Q: What does BEEF-vdW give for TaNbAgCl<sub>12</sub> [#1]?
A: The heat of formation is -1.23 eV per atom.

Task: estimate the PET-OMat-S (machine-learned potential) result for Ca<sub>2</sub>Cu<sub>2</sub>In [#71].
Answer: heat of formation -0.28 eV per atom

Q: What does LDA give for ordered InP<sub>0.25</sub>As<sub>0.5</sub>Sb<sub>0.25</sub> [#160] (remark: doubtful: it includes the strain energy of another functional's geometry)?
A: The heat of formation is -0.16 eV per atom.

Task: estimate the HSE result for Mg<sub>2</sub>Rh<sub>2</sub>P [#127].
Answer: heat of formation -0.79 eV per atom

Task: estimate the SevenNet-l3i5 (machine-learned potential) result for InGa<sub>2</sub>N<sub>2</sub>As [#156].
Answer: heat of formation -0.07 eV per atom

Q: What does r2SCAN+D3(BJ) give for POBr [P4/nmm]?
A: The heat of formation is -0.52 eV per atom.

Task: estimate the r2SCAN+rVV10 result for OsInOCl4 [C2/m].
Answer: heat of formation -0.97 eV per atom

Task: estimate the vdW-DF2 result for Lu2S3 [P21/m].
Answer: heat of formation -2.20 eV per atom

Task: estimate the r2SCAN+D3(BJ) result for RbIF<sub>2</sub> [#194] (remark: doubtful: it includes the strain energy of another functional's geometry).
Answer: heat of formation -2.07 eV per atom

Task: estimate the TPSS result for W<sub>2</sub>ZnS<sub>4</sub> [#227] (remark: doubtful: it includes the strain energy of another functional's geometry).
Answer: heat of formation -0.24 eV per atom

Q: What does GGA-PBEsol give for LuSeF [Cmcm]?
A: The heat of formation is -2.78 eV per atom.

Q: What does rev-vdW-DF2 give for Ca<sub>2</sub>RhAl<sub>3</sub> [#166]?
A: The heat of formation is -0.52 eV per atom.

Task: estimate the SevenNet-0 (machine-learned potential) result for InNbO<sub>3</sub> [#99].
Answer: heat of formation -2.00 eV per atom

Q: What does PET-OMat-S (machine-learned potential) give for RhCdAuZn<sub>3</sub> [#139]?
A: The heat of formation is -0.22 eV per atom.

Q: What does PET-MAD-S 1.6 (machine-learned potential) give for LaAu<sub>5</sub>F<sub>8</sub> [#119]?
A: The heat of formation is -1.68 eV per atom.

Task: estimate the r2SCAN-L result for K<sub>3</sub>O<sub>4</sub>F [#139].
Answer: heat of formation -1.35 eV per atom